Within rev-vdW-DF2, the band of the Si-H stretch of SiH bonded to three Si (8 modes per cell) on H-passivated Si(100)-2×1 surface made up of H–Si–Si–H dimers (in-plane cell area of 1.2 nm²) (remark: not checked against measurements) is found to have an IR intensity per cell from the dynamic dipole normal to the surface of 140 km/mol. The band of the C-C stretch of CH3 bonded to C (mixed with the wag of CH2 bonded to C and Si; one mode per cell) at the reacting site after the step O-H* + Si(nPr)(OMe)3 → O-Si(nPr)(OMe)2* + MeOH on amorphous SiO<sub>2</sub> with 4.1 OH/nm² (in-plane cell area of 1.5 nm²) was studied in r2SCAN+rVV10 (remark: not checked against measurements; one small patch, and a learned potential made the glass; the product may have lower forms), where its IR intensity per cell from the dynamic dipole normal to the surface equals 0.3 km/mol. Within GGA-PBEsol, the band of the antisymmetric N-H stretch of weakly hydrogen-bonded NH2 bonded to Si (one mode per cell) at the reacting site after the step N-H* + HfCp(NMe2)3 → N-Hf(C5H5)(NMe2)2* + HNMe2 on β-Si3N4(0001) with 6.0 NH2 and 6.0 NH per nm² (1.5 nm² cell) (remark: not checked against measurements; the product may have lower forms) is found to have an IR intensity per cell from the dynamic dipole normal to the surface of 13 km/mol. Within GGA-PBEsol, the band of the O-H stretch of OH bonded to two Al (the higher in wavenumber of 2 such; 3 modes per cell) at the reacting site before the step O-H* + MoCl5 → O-MoCl4* + HCl on hydroxylated α-Al2O3(0001), with 15.3 bridging OH per nm² (1.4 nm² cell) (remark: not checked against measurements; rough, from few k-points) is found to have a total in-plane IR intensity per cell (both components added) of 14 km/mol. Within rev-vdW-DF2, the band of the O-C stretch of CH3 bonded to O (mixed with the rock of CH3 bonded to O; the higher in wavenumber of 2 such; one mode per cell) at the reacting site after the step O-H* + Hf(OMe)4 → O-Hf(OMe)3* + MeOH on OH-covered monoclinic HfO<sub>2</sub>(-111) (2.3 terminal OH nm⁻², 2.3 bridging OH nm⁻²) (in-plane cell area of 1.3 nm²) (remark: not checked against measurements; the product may have lower forms) is found to have an IR intensity per cell from the dynamic dipole normal to the surface of 300 km/mol. Within GGA-PBEsol, the band of the antisymmetric Zn-O stretch of O bonded to four Zn (mixed with the skeletal bend at Zn bonded to two F and two O; skeletal bend at Zn bonded to F and three O; 8 modes per cell) on fluorinated wurtzite ZnO(10-10), with 11.9 F per nm² (1.3 nm² cell) (remark: not checked against measurements) is found to have an IR intensity per cell from the dynamic dipole normal to the surface of 70 km/mol. The band of the symmetric Si-C stretch of CH3 bonded to Si (one mode per cell) at the reacting site after the step C-H* + SiMe3(NMe2) → C-SiMe3* + HNMe2 on diamond(111) with each topmost C atom bonded to one H atom (in-plane cell area of 0.9 nm²) was studied in r2SCAN+rVV10 (remark: not checked against measurements; the product may have lower forms), where its IR intensity per cell from the dynamic dipole normal to the surface equals 7.8 km/mol. Within rev-vdW-DF2, the band of the wag of NH2 bonded to Al and Hf (mixed with the twist of NH2 bonded to Al and Hf; one mode per cell) at the reacting site after the step N-H* + Hf(NMe2)4 → N-Hf(NMe2)3* + HNMe2 on AlN(10-10) with 1 ML NH<sub>2</sub> atop surface Al and 1 ML H atop surface N (one per site) (in-plane cell area of 0.9 nm²) (remark: not checked against measurements; the product may have lower forms) is found to have an IR intensity per cell from the dynamic dipole normal to the surface of 55 km/mol.